Compound, System, Method, Remark, Result
bare Ru(0001) surface, "reaction C7H18NSi* → CH2* + C6H16NSi* at a full inhibitor layer of (diethylamino)trimethylsilane (bound by SiMe3(NEt2) → SiC7H18N* + ½ H2; 1.9 per nm²), 1.57 nm² of surface per supercell", optB88-vdW//r²SCAN+rVV10, r2SCAN+rVV10 missed its lab check on layers' densities and losses, reaction barrier 0.35 eV
α-cristobalite SiO2(101) with 4.9 Cl per nm², "MoOCl4 adsorbed, 1.63 nm² cell", r²SCAN+rVV10, -, "difference in cell dipole moment, after minus before adsorption (positive if its positive end points outward) -0.15 e Å; zero-point vibrational energy correction to E_ads 0.02 eV; harmonic ΔS of adsorption at 250 °C and 1 bar -169 J/(mol K)"
"hydroxylated monoclinic ZrO2(-111), with 4.5 bridging OH per nm², carrying the product of O-H* + Mo(NtBu)2(NMe2)2 → O-Mo(NtBu)2(NMe2)* + HNMe2", "H2 adsorbed, 1.33 nm² cell", transition-state theory on r²SCAN+rVV10, not checked against measurements, log10(A_des / s⁻¹) for molecular desorption at 250 °C 13.0; common logarithm of k_des in s⁻¹ for the molecularly adsorbed species leaving intact at 250 °C 13.0; common logarithm of k_des in s⁻¹ for the molecularly adsorbed species leaving intact at 350 °C 13.0; common logarithm of k_des in s⁻¹ for the molecularly adsorbed species leaving intact at 450 °C 13.0
amorphous HfO2 film surface with an areal OH density of 6.7/nm², "trimethylgallium adsorbed on a full inhibitor layer of butanethiol (bound by BuSH + OH* → C4H9S* + H2O; 3.3 per nm²), 1.19 nm² of surface per supercell", ωB97M-V//r²SCAN+rVV10, not checked against measurements; one patch of a glass that a learned potential made, molecular adsorption energy (negative if bound) -0.97 eV
bare TiN(100), "reaction Si2Cl6 → Si(SiCl3)Cl2* + Cl* at a full inhibitor layer of aniline (bound by aniline → C6H6N* + ½ H2; 4.5 per nm²), less one molecule per cell,, 1.78 nm² cell, gas at 10 Pa", transition-state theory on rev-vdW-DF2//r²SCAN+rVV10, "not checked against measurements; from a constrained structure, not a true saddle; the top may be a constrained point on the way into the layer; with estimated vibrations", "Arrhenius Ea of the reaction from the adsorbed state at 400 °C 0.78 eV; log10(k/s⁻¹) from the adsorbed state at 400 °C 6.3; log10 kr (reverse reaction, kr in s⁻¹) at 400 °C 1.8; log₁₀ of the forward reaction rate per surface site (s⁻¹) at 400 °C, back reaction ignored -3.9"
"Si-H/NH-terminated β-Si3N4(0001) (6.0 and 6.0 nm⁻², respectively)", "reaction MoF6 → MoF5* + F* (opening one of the surface's Si-N bonds), surface cell area 1.50 nm², p = 10 Pa", transition-state theory on r²SCAN+rVV10, this method missed its lab check on sticking probabilities; includes a rearrangement of the surface; the adsorbed molecule has a nearly broken bond; the path was followed in a higher electronic state; with estimated vibrations, "log10 of the forward prefactor in s⁻¹ at 250 °C, with the adsorbed state as the initial state 11.4; log10(k/s⁻¹) from the adsorbed state at 250 °C -19.6"
bare NiAl(110) surface, "reaction Hf(OtBu)4 → C16H35HfO4* + H* (by C-H scission; Hf(OtBu)4 = tetrakis(tert-butoxo)hafnium), surface cell area 0.92 nm², p = 10 Pa", transition-state theory on rev-vdW-DF2//r²SCAN+rVV10, this method missed its lab check on sticking probabilities; assumes that the H is carried off; crowded by its periodic images, "log10 of the net rate per site in s⁻¹ at 150 °C, for this reaction in the absence of competing ones 0.4; log10 of the net rate per site in s⁻¹ at 250 °C, for this reaction in the absence of competing ones -1.1; log10 of the net rate per site in s⁻¹ at 350 °C, for this reaction in the absence of competing ones -2.2; log10 of the net rate per site in s⁻¹ at 450 °C, for this reaction in the absence of competing ones -2.9"
Mo(110) surface covered by half a monolayer of oxygen on triply coordinated sites in a (2×1) pattern, "reaction Hf(NMe2)4 → C8H23HfN4* + H* (by C-H scission, on the surface's metal atoms; Hf(NMe2)4 = tetrakis(dimethylamido)hafnium) at a full inhibitor layer of butanethiol (bound by BuSH → C4H9S* + ½ H2; 5.0 per nm²), surface cell area 1.82 nm², p = 10 Pa", transition-state theory on r²SCAN+rVV10, not checked against measurements; a higher saddle may lie on the way; an unconfirmed saddle; its electronic state is in doubt; with estimated vibrations, "log10 of the forward prefactor in s⁻¹ at 250 °C, with the adsorbed state as the initial state 7.8; log10(k/s⁻¹) from the adsorbed state at 250 °C -30.1"
bare Pt(111) surface, "reaction MoO2Cl2 → MoO2Cl* + Cl* at a full inhibitor layer of butylphosphonic acid (bound by BuPO3H2 → PC4H10O3* + ½ H2; 4.8 per nm²), less one molecule per cell,, surface cell area 1.67 nm², p = 10 Pa", transition-state theory on r²SCAN+rVV10, not checked against measurements; an unconfirmed saddle; the reference layer relaxed to a lower form; with estimated vibrations, "Arrhenius Ea of the reaction from the adsorbed state at 400 °C 0.79 eV; log10 of the forward prefactor in s⁻¹ at 400 °C, with the adsorbed state as the initial state 13.2; log10(k/s⁻¹) from the adsorbed state at 400 °C 7.3; log10 kr (reverse reaction, kr in s⁻¹) at 400 °C 9.0; log₁₀ of the forward reaction rate per surface site (s⁻¹) at 400 °C, back reaction ignored 4.2"
bare W(110), "reaction Hf(NMe2)4 → Hf(NMe2)3* + NMe2* (Hf(NMe2)4 = tetrakis(dimethylamido)hafnium) at a full inhibitor layer of (tert-butyl)(dimethylamino)dimethylsilane (bound by SiMe2(tBu)(NMe2) → SiC8H20N* + ½ H2; 2.0 per nm²), 1.48 nm² cell", optB88-vdW//r²SCAN+rVV10, "not checked against measurements; a higher saddle may lie on the way; the inhibitors move aside, over an unknown barrier", "TS energy relative to separated reactants 2.47 eV; Ea from the adsorbed state 3.43 eV; shift of the transition-state energy by the inhibitor, inhibited less uninhibited surface, each at its best site 5.44 eV"
bare Cu(100), "HfCl4 adsorbed on a full inhibitor layer of butanethiol (bound by BuSH → C4H9S* + ½ H2; 5.9 per nm²), less one molecule per cell,, 1.01 nm² cell", rev-vdW-DF2//r²SCAN+rVV10, "not checked against measurements; the adsorbed precursor has a lower state, perhaps behind a barrier; the reference layer relaxed to a lower form", molecular adsorption energy (negative if bound) -0.39 eV
OH-covered wurtzite CoO(0001) (5.7 bridging OH/nm²) as a model for the native oxide on Co, "bis(ethylcyclopentadienyl)ruthenium adsorbed on a full inhibitor layer of butylphosphonic acid (bound by BuPO3H2 → PC4H10O3* + H*; 2.8 per nm²), less one molecule per cell,, 1.40 nm² of surface per supercell", optB88-vdW//r²SCAN+rVV10, not checked against measurements; this method nearly closes the oxide's gap, molecular adsorption energy (negative if bound) -1.42 eV